When the second transition state in the aqueous cleavage of the Ga-Sb bond of GaCl2(H2O)-SbH2 (a cluster model of GaSb) by HCl (3 further explicit waters, etchant at 1 mol/L, its parts already together, a path on which the metal first binds the new group; at this point: H transfer) is calculated with ωB97M-V/SMD//B3LYP-D4, the Wiberg bond index (WBI) for the Ga-Sb bond to the departing group is 0.85, the IAO charge on the central Ga atom is 0.59 e and the partial charge on the leaving antimony from intrinsic atomic orbital analysis is 0.54 e.